Computed values

* T-phase (P42/nmc) ZrO2 (100) film with 5 layers of metal ions and vacuum on both sides, indices defined for lattice constants 3.6, 3.6, 5.2 Å, nothing adsorbed: LDA on r²SCAN+rVV10 geometries (remark: not checked against measurements) surface energy (mean of both faces) 1.74 J/m2, energy relative to the bulk monoclinic (P21/c) phase 867.7 meV per cation, energy of the crystal that it was cut from relative to the bulk monoclinic (P21/c) phase 54.7 meV per cation, magnitude of the difference between its faces' vacuum levels 0.00 eV
* vacuum-separated Hf0.5Zr0.5O2 (100) slab containing 6 cation layers and constructed from the monoclinic structure (space group P21/c), cations ordered in alternating Hf and Zr planes, 1 HCl per surface, in-plane cell area 27 Å²: LDA on r²SCAN+rVV10 geometries (remark: not checked against measurements) surface energy (mean of both faces, relative to the crystal and free HCl at 0 K) 0.62 J/m2, energy relative to the bulk monoclinic (P21/c) phase and free HCl at 0 K 178.4 meV per cation, energy change from the bare film (per HCl taken up, negative if favorable) -2.213 eV
* substrate-free HfO2 film with a thickness of 3 cation layers, cut parallel to the (100) plane of the polar Pca21 crystal, polar axis along c, clean surfaces: one-shot HSE06 on r²SCAN+rVV10 orbitals and geometries (remark: not checked against measurements; it may have no barrier to the lower form; only metastable) surface energy (mean of both faces) 2.33 J/m2, energy relative to the bulk monoclinic (P21/c) phase 1295.4 meV per cation
* free-standing (100) film of 2 cation layers cut from body-centred tetragonal (P42/mnm) GaN, indices defined for lattice constants 5.5, 5.5, 3.2 Å, nothing adsorbed: one-shot HSE06 on r²SCAN+rVV10 orbitals and geometries (remark: not checked against measurements) surface energy (mean of both faces) 1.04 J/m2, energy relative to the bulk wurtzite (P63mc) phase 671.8 meV per cation, energy of the crystal that it was cut from relative to the bulk wurtzite (P63mc) phase 104.0 meV per cation
* free-standing (0001)-cut membrane of corundum-structured Al2O3 (R-3c) comprising 8 cationic layers, indexed with a = 4.8 Å, b = 4.8 Å, c = 13.0 Å, 1 × (O → 2 Cl) per 20 Å² surface cell on each side: one-shot HSE06 on r²SCAN+rVV10 orbitals and geometries (remark: not checked against measurements) surface energy (mean of both faces, relative to the crystal and free HCl and H2O at 0 K) 1.47 J/m2, energy relative to the bulk α (corundum, R-3c) phase and free HCl and H2O at 0 K 224.2 meV per cation, energy change from the bare film (per O replaced by 2 Cl, taking up HCl and giving off H2O, negative if favorable) -0.333 eV, change in ionisation energy from the bare film (from the bulk band edge, mean of both faces) 3.28 eV
* a free-standing (100) film of 6 cation layers cut from rutile (P42/mnm) TiO2, 2×2 cell, with 3 NH3 taken up on each face per 54 Å² cell: LDA on r²SCAN+rVV10 geometries (remark: not checked against measurements) surface energy (mean of both faces, relative to the crystal and free NH3 at 0 K) -0.18 J/m2, energy change from the bare film (per NH3 taken up, negative if favorable) -1.407 eV
* substrate-free film of 6 cation layers cut parallel to (10-10) from a wurtzite-type AlN crystal (P63mc), 3×2 in-plane supercell, unpassivated: PBEsol on r²SCAN+rVV10 geometries (remark: not checked against measurements) surface energy (mean of both faces) 2.35 J/m2, energy relative to the bulk wurtzite (P63mc) phase 377.6 meV per cation, magnitude of the difference between its faces' vacuum levels 0.00 eV
* β-Ga2O3(001) slab in vacuum (6 cation layers, bulk space group C2/m), hkl for a 12.2 × 3.0 × 5.8 Å cell, ε_biax = +2%, bare: one-shot HSE06 on r²SCAN+rVV10 orbitals and geometries (remark: not checked against measurements) surface energy (mean of both faces, relative to the equally strained crystal) 1.18 J/m2, energy relative to the bulk β (C2/m) phase without strain 257.4 meV per cation, energy of the equally strained crystal that it was cut from relative to the bulk β (C2/m) phase without strain 19.5 meV per cation
* ZrSi2 (space group Cmcm), (111) surface, outer planes as cut: Si/Zr/Zr/Si at depths of 0.0/0.1/0.9/1.0 Å, axes: 3.7 × 14.8 × 3.7 Å: optB88-vdW//rev-vdW-DF2 (remark: not checked against measurements) surface energy (at mid-range chemical potentials) 1.75 J/m2